DFT results

Crystal & Symmetry & Case & Functional & Result & experimental value \\
\hline
AgCd2AlSe4 & I-42m & - & r²SCAN+rVV10 & lattice contribution to the thermal conductivity along a at room temperature (Boltzmann transport, r2SCAN functional) 1.61 W/mK; κ$_{lat}$,b (300 K, BTE, r2SCAN) 1.61 W/mK; c-axis κ$_{lat}$ at room temperature from first-principles Boltzmann transport (r²SCAN) 1.67 W/mK; phonon mean-free-path at a normalised accumulated thermal conductivity of 0.5 at room temperature (Peierls–Boltzmann equation, r²SCAN) 78.2 nm; mean κ$_{lat}$ at room temperature with no phonon–isotope scattering (r2SCAN phonon BTE) 1.64 W/mK; four-phonon scattering rate of heat-carrying phonons normalized to their total rate at room temperature (Boltzmann equation, r2SCAN functional) 34.0 % & - \\
CuAlOTe & P4/nmm & - & DFT (r2SCAN) & average interband ε$_{2}$ from 800 to 2500 nm 9.1; mean absorption cross section per unit volume of a small sphere in water at wavelengths from 700 to 1350 nm 11.2 μm² per μm³; mean absorption cross section per unit volume of a small sphere in water at wavelengths from 400 to 700 nm 22.0 μm² per μm³ & - \\
RbLa$_{3}$Te$_{4}$ & P6$_{3}$/mmc & - & r²SCAN+rVV10 & formation energy per atom -1.78 eV per atom & - \\
In$_{2}$AlN$_{3}$ & Cmc2$_{1}$ & gap: G0W0, wavelength: 589, thickness: 500 & G0W0 from r²SCAN & one-shot GW gap E$_{g}$ to which the spectrum is adjusted 2.25 eV & - \\
Li$_{2}$Sn$_{2}$Se$_{3}$ & C2/c & - & DFT (r2SCAN) & theoretical band gap 0.58 eV & - \\
B-Nb2O5 & C2/c & - & DFT (r2SCAN) & calculated density 5.22 g/cm^3; signed distance to the hull of all other phases (positive above) -75 meV atom⁻¹; energy of cohesion 6.76 eV per atom & density = 5.29 g/cm³ (B, X-ray); Nb2O5 (phase not stated): cohesive energy = 6.79 eV per atom \\
TaRhGa & P$\bar{6}$2m & - & r²SCAN+rVV10 & net magnetic moment μ 0.00 μB per atom & - \\
ZrTa2C3 & P-3m1 & - & DFT (PBEsol) & theoretical band gap 0.00 eV & - \\